TiMoZnAl in Pmmm, with the lattice vectors of TiMoAuAl / r²SCAN / e-ph coupling constant: 0.336 / electron mean free path at room temperature: 8.010 nm
ordered Mg0.5Zn0.5RuGa in P-3m1 / HSE (remark: without LO-TO splitting) / top zone-centre optical mode: 330 cm-1
TaAgNiCu in I-4m2, with the lattice vectors of TaRhNiCu / WC / net spin moment: 0.0 Bohr magnetons per atom
chalcopyrite copper gallium sulfide in I-42d, (001) biaxial strain, ε = +0.75% / r²SCAN / strain-induced change in total energy: 0.676 meV per atom / ⟨σ_∥⟩ (tension positive): 0.766 GPa
ordered Ti2Sn0.5Ge0.5AsTe2 in I-42m / r²SCAN+rVV10 / density of states N(E) averaged over approximately E_F ± 0.4 eV: 0.500 states/eV per atom
ordered AlTe0.5Se0.25S0.25 in R3m / r²SCAN+D3(BJ) / formation energy per atom: -0.6 eV per atom
Ru3Co2Al5 in P2/m / r²SCAN / atomic volume: 13 A^3/atom
AgSc2AsSe2 in I-4m2, under uniaxial strain of +3% in the [100] direction, other dimensions fixed / GGA-PBEsol / min. optical phonon freq. at Γ (imag. as negative): 28.75 cm-1 / average high-frequency dielectric constant: 7.973 / static refractive index n(0) averaged over directions: 2.824
Na2PdS2 in Immm / r²SCAN / calculated lowest direct bandgap: 1.470 eV
Nb6Pt3CuNi2 in C2/m / LDA (remark: doubtful: it includes the strain energy of another functional's geometry) / formation energy per atom: -0.4 eV per atom
BaCaCuIn in R3m / r²SCAN+rVV10 / formation energy per atom: -0.2 eV per atom
CsErS2 in R-3m / GGA-PBEsol / atomic volume: 28 A^3/atom
L12 PtNi3 in Pm-3m, +1.5% biaxial strain in the (001) plane / HSE / density of states N(E) averaged over approximately E_F ± 0.2 eV: 0.417 states/eV per atom / spin polarization around the Fermi energy: -32.96 % / highest spin magnetic moment among all atomic sites: 0.985 μB / strain-induced change in total energy: 1.714 meV per atom / ⟨σ_∥⟩ (tension positive): 1.792 GPa
SnPtTe4 in Imma / GGA-PBEsol / K_0: 24 GPa
ZrTaNb2Ge2 in P4mm / optB86b-vdW (remark: doubtful: it includes the strain energy of another functional's geometry) / formation energy per atom: -0.5 eV per atom
WVC2 in Amm2 / GGA-PBEsol / formation energy per atom: -0.2 eV per atom
LaCuPdAu in Pmmm / TPSS / atomic volume: 20 A^3/atom
MgLaZn2In in F222 / rev-vdW-DF2 / atomic volume: 22 A^3/atom
Ir2Ni in P-3m1, +2% strain applied along the [11-20] axis / HSE (remark: without LO-TO splitting) / top zone-centre optical mode: 262 cm-1
Pb4Cd2Se3S3 in C2 / GGA-PBEsol (remark: doubtful: it relaxed to a cell whose proportions differ from the given one's by over 8%) / effective mass of electrons: 0.18 m_e
Rb4BeAs2 in R-3m / GGA-PBEsol / Debye temperature (elastic): 148.0 K
Sr3ZnGa3Si2 in P-62m / GGA-PBEsol / density of states N(E) averaged over approximately E_F ± 0.2 eV: 0.366 states/eV per atom / Voigt–Reuss–Hill shear modulus: 29.66 GPa / Hill-averaged Young's modulus: 73.99 GPa / elastic stiffness constant C11: 75.86 GPa / elastic stiffness constant C12: 32.04 GPa / elastic stiffness constant C13: 32.64 GPa
CrAlSe3 in Cmc2_1 / r²SCAN (remark: doubtful: it includes the strain energy of another functional's geometry) / formation energy per atom: -0.9 eV per atom
TiWCN in Pmn2_1 / GGA-PBEsol / K_0: 329 GPa